## gas-phase reaction Ru(C2H5)Cp(CO)2 + SiH(OSiH3)3 → RuHCp(CO)2 + Si(OSiH3)3(CH2CH3), second reactant: a molecular model of a hydride; surface modeled: silica
PBE0-D3(BJ)//ωB97X-D3(BJ) results
remark: not checked against measurements; DFT didn't confirm the whole path; part of the path wasn't followed, so the barrier may be higher
enthalpy change from the separated reactants to the singlet activated complex at 298 K: 163.8 kJ mol⁻¹

## amorphous MoO₃ surface bearing 4.1 OH groups per square nanometer, a model of the native oxide on Mo metal, MoO2Cl2 adsorbed on a full inhibitor layer of butylphosphonic acid (bound by BuPO3H2 + OH* → PC4H10O3* + H2O; 3.4 per nm²), 1.46 nm² cell
r2SCAN+rVV10 results
remark: not checked against measurements; one patch of a glass that a learned potential made
adsorption energy for molecular (undissociated) adsorption, negative if favourable: -0.69 eV

## diamond cubic Si, sulfur-vacancy complex, charge +1, spin 1/2, about Cs symmetry, nucleus: Si with 3 Si at 2.34 Å, with the most spin
DD-PBE0 on HSE06 geometries results
remark: the isotropic part lacks core polarization
²⁹Si isotropic hyperfine coupling constant: -264 MHz
anisotropic ²⁹Si hyperfine constant b (A∥ = a + 2b): -52.0 MHz

## •Si≡N3 defect near the interface of Si₃N₄ on polar-face GaN, 1.0 Å into the amorphous Si3N4 from interface 2, the N face, (000-1), of GaN against Si3N4, total charge 0, reaction: Si-H + HF → Si-F + H2
HISS results
remark: one path at one site in one model; not checked against measurements
activation energy of the forward reaction: 2.15 eV
reverse barrier: 2.01 eV
E_FS − E_IS: 0.15 eV

## isolated neutral V–Lu diatomic system, lowest electronic state found, head-on collision, by centre-of-mass energy
scalar-relativistic LDA results
remark: not checked against measurements
classical turning point at 1000 eV: 0.614 angstrom
classical turning point at 3000 eV: 0.4426 angstrom

## gaseous Cu(dmp), dmp: 3-dimethylaminopropyl
ωB97M-V//PBE0-D3(BJ) results
spin multiplicity 2S+1 of the electronic ground state: 1

## a C dangling bond (backed by three Si) near the interface of SiO2 on the polar faces of 4H-SiC (model 3), 0.8 Å into the 4H-SiC from interface 2, the C face, (000-1), of 4H-SiC against SiO2, total charge +1, reaction: C-H → bare C + H in a nearby bond
r2SCAN + harmonic transition-state theory results
remark: one path at one site in one model; the bonds that change differ from those named; only H's modes are counted; no tunnelling; the same calculation in HSE06 missed its lab check
KIE (k_H/k_D) of the reverse reaction at 125 °C: 3.0
KIE (k_H/k_D) of the reverse reaction at 400 °C: 2.0

## CHOH adsorbed on Rh(111) precovered with 9.9 CO per nm², 1.01 nm² cell
rev-vdW-DF2 results
shortest C–Rh bond length between adsorbate and surface: 2.02 angstrom
shortest O–Rh bond length between adsorbate and surface: 2.29 angstrom
intra-adsorbate C–H bond length: 1.10 angstrom
intra-adsorbate C–O bond length: 1.40 angstrom
intra-adsorbate O–H bond length: 0.99 angstrom

## Y,Ta-codoped polar orthorhombic Hf₀.₅Zr₀.₅O₂ (Pca2₁) with 6.25% Y and 6.25% Ta on the cation sites, (001) film at -2% biaxial strain, one quasi-random Hf14Zr14Y2Ta2O64 cell, single domain, axis 1 the long one and 3 along the polarization as counted from fluorite
DFT-LDA results
remark: not checked against measurements
piezoelectric constant e33: -1.07 C/m²
piezoelectric constant e31: -0.68 C/m²
piezoelectric constant e32: -1.57 C/m²
piezoelectric constant e15: 0.03 C/m²
piezoelectric constant e24: 0.92 C/m²

## α-cristobalite SiO₂(101) surface with 4.9 single silanols/nm², etch step (*O)3SiF + PF3(g) → (*O)2SiF2 + *OPF2 (PF3 breaking the Si-O back bond), 1.63 nm² cell
transition-state theory on rev-vdW-DF2//r2SCAN+rVV10 results
remark: r2SCAN+rVV10 missed its lab check on barriers
log10 of the forward rate per vacant site (s⁻¹) from the gas at a reactant partial pressure of 1 Torr and 25 °C: -27.7
log10 of the forward rate per vacant site (s⁻¹) from the gas at a reactant partial pressure of 1 Torr and 250 °C: -15.4
log10 of the forward rate per vacant site (s⁻¹) from the gas at a reactant partial pressure of 1 Torr and 600 °C: -8.6
log10 of the forward rate constant (s⁻¹) at 25 °C, starting from the adsorbed reactant: -20.6
log10 of the forward rate constant (s⁻¹) at 250 °C, starting from the adsorbed reactant: -6.9
log10 of the forward rate constant (s⁻¹) at 600 °C, starting from the adsorbed reactant: 0.5

## beta-Si₃N₄, germanium atom occupying a silicon lattice site complexed with a vacancy on the silicon sublattice, charge -2, on the N site with 3 Si at 1.73 Å, atom: N with 2 Si at 1.62 to 1.63 Å, 1.9 Å from the defect
PBEsol ΔSCF on r2SCAN geometries results
remark: such values missed their lab check
N 1s core-level shift relative to the same site in the perfect crystal: -3.40 eV
N 1s XPS chemical shift vs. the mean of all nitrogen sites in the defect-free crystal: -3.30 eV

## Al2Sc (Fd-3m), 0.2 at.% excess Al
r2SCAN + dilute-defect thermodynamics results
remark: this method missed its lab check on diffusion in compounds; a lower path may exist
Arrhenius activation energy of diffusion by Al interstitials at 300 °C, including defect formation and migration: 3.64 eV
Arrhenius activation energy of diffusion by Sc interstitials at 300 °C, including defect formation and migration: 6.47 eV

## YAu₂ (I4/mmm), r2SCAN structure
r2SCAN meta-GGA results
Fermi velocity averaged over the Fermi surface: 7.79 ×10⁵ m/s

## interstitial O in amorphous In-Ga-Zn-O with an In:Ga:Zn atomic ratio of 1:3:6, at a site where it rests at charge 0 as a peroxide ion, with O bonded to Zn at 1.92 Å, Zn at 1.95 Å, Zn at 2.24 Å, and O bonded to Zn at 1.98 Å, Zn at 2.10 Å, Fermi level at the conduction band minimum, against ½O2
HSE06 hybrid DFT results
remark: a learned potential made the glass; not checked against measurements, and a related check on crystals missed; one site in one model
ΔE_f (charge 0): 1.20 eV

## orthorhombic Hf0.5Zr0.5O2 between TiN(111) electrodes with 5.6 more O per nm², Zr atom (bonded to 6 O at 2.06 to 2.38 Å; 2.1 Å from the defect's centre; 2.8 Å into the orthorhombic Hf0.5Zr0.5O2 from the electrode's outer plane that the polarization points away from) at an O vacancy (3.8 Å into the orthorhombic Hf0.5Zr0.5O2 from the electrode's outer plane that the polarization points away from) in a stack
PBEsol ΔSCF on r2SCAN geometries results
remark: atoms' shifts narrowly missed their lab check; one small model of the interface; the oxide has a head-to-head domain wall; without the defect, a final state screened by an electron from the metal, up to 1 eV under the poorly screened one; a final state screened by an electron from the metal, up to 1 eV under the poorly screened one
Zr 3d chemical shift relative to the same atom in the absence of the defect: -0.49 eV
Zr 3d binding-energy shift excluding final-state screening, vs. the same atom with no defect: -0.37 eV
final-state relaxation contribution to the Zr 3d BE shift vs. the same atom with no defect: -0.12 eV

## the reaction MoO2Cl2* → MoO2Cl* + Cl* on Mo/Si-terminated tetragonal MoSi2(110)
harmonic transition-state theory on rev-vdW-DF2 results
remark: this method missed its lab check on barriers; it probably has a faster way to split
lg(k_fwd/s⁻¹) at 200 °C: 10.2
lg(k_fwd/s⁻¹) at 300 °C: 10.8
lg(k_fwd/s⁻¹) at 400 °C: 11.1
log10 of the site-normalized backward rate constant in s⁻¹ at unit coverages, 300 °C: 10.1
log10 of the fraction of gas-phase collisions with the surface that lead to reaction at 300 °C: 0.0

## pristine iridium (111) substrate, F atom (bonded to Mo, and to Ir of the surface; one of 3 alike) of intact adsorbed MoF6, coverage 0.98 per nm²
PBEsol ΔSCF on r2SCAN+rVV10 geometries results
remark: its lab check passed, but had no case like this; partly dissociated, with a bond stretched by over 18%
binding energy E_b of the fluorine 1s level with respect to the Fermi energy after calibration to one experimental line: 683.13 eV

## SiC (F4̄3m), Al_C at the ESF on the (111) plane, charge -1
r2SCAN meta-GGA results
Bader charge of Al at the site nearest the fault plane: 2.06 e
distance between aluminum and its closest atom, for Al on the site nearest the fault plane: 2.177 angstrom
aluminum Bader net charge away from the fault (bulk-like site): 2.06 e
nearest-neighbor distance of Al far from the fault: 2.18 angstrom

## amorphous HfO₂ surface with an OH density of 6.7 nm⁻², bis(ethylcyclopentadienyl)ruthenium adsorbed on a full inhibitor layer of 3-hexyne (bound by hexyne + H* → C6H11*; 2.5 per nm²), less one molecule per cell,, 1.19 nm² cell, gas at 10 Pa
transition-state theory on optB88-vdW//r2SCAN+rVV10 results
remark: not checked against measurements; crowded by its periodic images; one patch of a glass that a learned potential made; with estimated vibrations
log10(θ) at adsorption-desorption equilibrium for the intact molecule, 250 °C, reactions ignored: -2.8

## the second intermediate in the aqueous cleavage of the Si-N bond of Si(NH2)3-N(SiH3)2 (a cluster model of silicon nitride) by two HF, 3 further explicit waters, etchant at 1 mol/L, its parts already together, associative path; at this point: adduct
B3LYP-D4/C-PCM results
Si–N(leaving group) distance: 1.743 angstrom
new Si–F bond length: 1.656 angstrom
entering group–reaction centre–leaving group bond angle: 110 deg

## polar o-Hf₀.₅Zr₀.₅O₂ with 6.25% of the cations replaced by Y and 1.56% of the O sites left vacant as compensation, (111) film at -2% biaxial strain, one quasi-random Hf15Zr15Y2O63 cell, uniform polarization reversal with the polar and spacer layers swapping roles
HSE06 on r2SCAN+rVV10 geometries results
remark: not checked against measurements
ferroelectric switching barrier: 39.6 meV per formula unit

## amorphous InGaZnO4 (cooled at 270 K/ps), Ga atom (neighbours O at 1.77, 1.80, 1.87 and 1.88 Å; nearest metal In at 2.94 Å; 2.42 Å from the defect) at interstitial H (charge +1; as a hydroxyl; nearest metals Ga at 2.4 Å, Ga at 2.6 Å, In at 2.7 Å, In at 2.8 Å and Ga at 2.9 Å)
r2SCAN meta-GGA results
remark: such values missed their lab check; a learned potential made the glass; the sign means little, as η is near 1
⁷¹Ga NMR quadrupolar coupling parameter C_Q: -19.7 MHz
EFG asymmetry parameter η: 0.90

## TaN (P6̄m2), WC-type structure, in shear on (11-22) along [11-2-3], other stresses relaxed
r2SCAN meta-GGA results
stiffness of the softest long-wavelength acoustic mode at a shear strain of 24.5%: 10.8 GPa

## fcc Al, substitutional niobium atom
RPBE results
remark: the same calculation in PBEsol missed its lab check
relaxation volume ΔV_rel: 0.4 Å³
biaxial strain coefficient of the formation energy, (111) plane, tensile strain positive: -2 meV/%
strain coefficient of the formation energy for uniaxial stress along [100], tension positive: -1 meV/%

## aqueous cleavage of the Si-N bond of Si(NHSiH3)2(OH)-NHSiH3 (a cluster model of silicon nitride) by NH2OH (by its O), 3 further explicit waters, etchant at 1 mol/L, associative path
LC-ωPBE-D3(BJ)/SMD//B3LYP-D4 results
remark: this method missed its lab check; the change with temperature is unreliable; ωB97M-V's Si-N barriers are far below those from measured etch rates
decadic logarithm of the Eyring–Polanyi rate per bond in s⁻¹ at 80 °C with etchant at 1 mol dm⁻³: 2.4

## H₃PO₄ attack on Ge(GeH₃)₃–OH (molecular model of germanium) in water with cleavage of the Ge–O bond, 3 further explicit waters, etchant at 1 mol/L, associative path
r2SCAN-D4/SMD//B3LYP-D4 results
remark: this method missed its lab check
Gibbs energy change ΔG for forming the prereaction complex from the separated reactants at 25 °C: 9.7 kJ mol⁻¹
G_rel of the intermediate (adduct, 25 °C, separated reactants as reference): 31.4 kJ mol⁻¹
ΔG_TS2 relative to the free reactants (Ge-O breaking, T = 25 °C): 39.4 kJ mol⁻¹
product-complex free energy at 25 °C, referenced to the free reactants: -6.4 kJ mol⁻¹

## isolated neutral Na–Lu diatomic system, lowest electronic state found, the interaction energy over the bare nuclei's repulsion
scalar-relativistic r2SCAN results
remark: not checked against measurements
screening function at r = 0.6 Å: 0.0329
screening function at r = 0.7 Å: 0.0219
screening function at r = 0.8 Å: 0.0152
screening function at r = 0.9 Å: 0.0109
screening function at r = 1 Å: 0.00801
screening function at r = 1.1 Å: 0.00593

## gaseous PbOCl, name: chlorooxolead
r2SCAN-D4//ωB97X-D3(BJ) results
remark: not checked against measurements
vertical ionization potential: 10.06 eV
IE_ad (rearranged cation structure): 8.51 eV
E(neutral) − E(anion) with both at the neutral equilibrium geometry: 2.57 eV
EA_adiab: 2.98 eV
vertical detachment energy of the anion: 3.36 eV

## the sublimation 1/2 Zn2(C9H18NO)2(Et)2(s) → ZnC11H23NO(g) (C9H18NO has SMILES CC1(C)CCCC(C)(C)N1[O-]), molecular crystal, space group C2/c, 2 formula units per primitive cell
r2SCAN+rVV10//rev-vdW-DF2 results
remark: the same calculation in rev-vdW-DF2 missed its lab check on differences between like compounds
sublimation energy at 0 K without ZPE: 138.3 kJ mol⁻¹
enthalpy of sublimation at 298 K, estimated as the static sublimation energy minus 2RT: 133.3 kJ mol⁻¹

## perovskite SrTiO3 with 1 Ba for Sr in 4 formula units, (001) film at +3% biaxial strain, space group Pm, pseudocubic axes a ≤ b, single domain at 0 K and fixed strain
DFT-LDA results
remark: the same calculation in r2SCAN+rVV10 missed its lab check; for one orientation of the dopants; the cell is polar, so this may be a frozen ferroelectric's response; omits the quantum motion that keeps real SrTiO3 non-polar
minimum eigenvalue of the total (electronic + ionic) dielectric tensor: 31.2
middle eigenvalue of ε_static: 61.1
largest principal static dielectric constant: 63.0

## reaction Mo(N(CH3)2)2(NH3)* → Mo(HN(CH3)2)(N(CH3)2)(NH2)* on Mo/N-terminated β-Mo2N(001)
harmonic transition-state theory on optB88-vdW//rev-vdW-DF2 results
remark: the same calculation in rev-vdW-DF2 missed its lab check on barriers; close to its periodic image, so may depend on the cell's size; further bonds break past the saddle
lg(k_fwd/s⁻¹) at 200 °C: 0.2
lg(k_fwd/s⁻¹) at 300 °C: 2.4
lg(k_fwd/s⁻¹) at 400 °C: 3.9
log10 of the reverse rate constant in s⁻¹ at 300 °C: 2.4

## hydrogen-terminated silicon (100) (2×1, one hydrogen per dimer atom) compared to amorphous SiO₂ with 4.1 OH groups per square nanometer, initial uptake of bis(2,4-dimethylpentadienyl)ruthenium with no inhibitor, precursor at 10 Pa
transition-state theory on rev-vdW-DF2//r2SCAN+rVV10 (no better than guessing on published processes) results
remark: this method missed its lab check on sticking probabilities; first steps on ideal surfaces, not a film's selectivity; one patch of a glass that a learned potential made; the slab has a lower form; this approach missed its lab check on selectivity; uptake on H-terminated Si may be too low; uptake on SiO2 is rough
log10 uptake rate ratio (H-terminated Si/SiO₂) at 150 °C: -7.8
log10 uptake rate ratio (H-terminated Si/SiO₂) at 250 °C: -7.1
log10 uptake rate ratio (H-terminated Si/SiO₂) at 350 °C: -6.3